Calculated properties

r²SCAN with half a core hole run on reduced-density amorphous InGaZnO4 (ρ = 4.75 g cm⁻³), O atom (neighbours Ga at 1.88 Å (which has 4 O), Ga at 1.95 Å (4 O), Ga at 2.02 Å (4 O); 1.68 Å from the defect) at an O vacancy (charge +2; the missing O was bonded to 1 In and 2 Ga; nearest metals Ga at 1.9 Å, Ga at 2.0 Å, In at 2.4 Å, Ga at 3.3 Å and Ga at 3.5 Å), smeared by 1 eV, energy axis anchored to the peak position measured for ZnO (remark: such values missed their lab check; a learned potential made the glass) finished: onset of the O K-edge absorption (where the cross-section reaches 0.25 Mb) = 532.23 eV, centroid of the O K-edge absorption (over 528 to 548 eV) = 539.07 eV, peak energy of the O K-edge absorption (1st of 3 peaks) = 535.4 eV, peak energy of the O K-edge absorption (2nd of 3 peaks) = 538.8 eV, peak energy of the O K-edge absorption (3rd of 3 peaks) = 542.1 eV
r²SCAN with a full core hole run on amorphous Ga2O3, O atom (neighbours Ga at 1.82 Å (which has 4 O), Ga at 1.89 Å (4 O), Ga at 2.11 Å (5 O); 2.31 Å from the defect) at an O vacancy (charge +2; the missing O was bonded to 4 Ga; nearest metals Ga at 2.1 Å, Ga at 2.2 Å, Ga at 2.3 Å, Ga at 2.4 Å and Ga at 3.3 Å), 1 eV broadening, energy scale calibrated to ZnO's measured peak (remark: such values missed their lab check; a learned potential made the glass) finished: onset of the O K-edge absorption (where the cross-section reaches 0.25 Mb) = 532.57 eV, centroid of the O K-edge absorption (over 528 to 548 eV) = 538.48 eV, peak energy of the O K-edge absorption (1st of 3 peaks) = 534.3 eV, peak energy of the O K-edge absorption (2nd of 3 peaks) = 538.4 eV, peak energy of the O K-edge absorption (3rd of 3 peaks) = 545.1 eV
LAK with a full core hole on r²SCAN geometries run on amorphous In-Ga-Zn oxide (In:Ga:Zn = 10:1:1), O atom (neighbours In at 2.11 Å (which has 5 O), In at 2.23 Å (4 O), In at 2.25 Å (5 O), In at 2.34 Å (5 O); 2.09 Å from the defect) at an O vacancy (charge +2; the missing O was bonded to 4 In; nearest metals In at 2.1 Å, In at 2.3 Å, In at 2.7 Å, In at 2.9 Å and In at 3.2 Å), 1 eV broadening, energy scale calibrated to ZnO's measured peak (remark: such values missed their lab check; a learned potential made the glass) finished: onset of the O K-edge absorption (where the cross-section reaches 0.25 Mb) = 531.28 eV, centroid of the O K-edge absorption (over 528 to 548 eV) = 538.19 eV, peak energy of the O K-edge absorption (1st of 4 peaks) = 532.7 eV, peak energy of the O K-edge absorption (2nd of 4 peaks) = 536.0 eV, peak energy of the O K-edge absorption (3rd of 4 peaks) = 538.0 eV, peak energy of the O K-edge absorption (4th of 4 peaks) = 541.9 eV
LAK with a full core hole on r²SCAN geometries run on amorphous In-Zn-O with In:Zn = 1:3, O atom (neighbours Zn at 1.93 Å (which has 4 O), Zn at 1.98 Å (4 O), Zn at 2.00 Å (5 O), Zn at 2.18 Å (5 O)), sample 2, generated by quenching, no defect introduced, smeared by 1 eV, energy axis anchored to the peak position measured for ZnO (remark: such values missed their lab check; a learned potential made the glass) finished: onset of the O K-edge absorption (where the cross-section reaches 0.25 Mb) = 531.80 eV, centroid of the O K-edge absorption (over 528 to 548 eV) = 538.35 eV, peak energy of the O K-edge absorption (1st of 2 peaks) = 535.1 eV, peak energy of the O K-edge absorption (2nd of 2 peaks) = 536.8 eV